DFT results

MgCr3O9 (Cc), (11-2) surface, ending in half a plane of O over MgO and CrO, from the bulk band edges by r2SCAN+U => electron affinity 5.40 eV
cation-ordered wurtzite Zn<sub>3</sub>WN<sub>4</sub>, tungsten self-interstitial by r2SCAN with HSE06 band edges => number of unpaired electrons in the -1 charge state 1, number of unpaired electrons in the -2 charge state 0.00
Ca2PtSnO6 (P21/c), Sn vacancy, in the growth that favours it most by r2SCAN with HSE06 band edges => formation energy (E<sub>F</sub> = E<sub>g</sub>/2) 3.53 eV
Ag<sub>2</sub>GaBO<sub>4</sub> (I-4), strontium replacing silver, 2a site (0, 0, 0), in equilibrium with the host's decomposition products by r2SCAN with HSE06 band edges (remark: further charges may be stable) => formation energy E<sub>f</sub> of the defect with charge +1 for a Fermi level at the top of the valence band 0.42 eV, formation energy E<sub>f</sub> of the defect with charge 0 for a Fermi level at the top of the valence band 2.46 eV